Calculated properties

[GGA-PBEsol] AlB2-type scandium diboride, uniaxial [1-100] strain of -1.5%, laterally clamped: theoretical band gap = 0.0 eV [measured: unstrained ScB2 (P6/mmm): band gap 0 eV (a metal, no gap)]
[PET-OMat-S (machine-learned potential)] Ru2WNbO8 in P2/m (remark: doubtful: it relaxed to a cell whose proportions differ from the given one's by over 8%): incompressibility = 217 GPa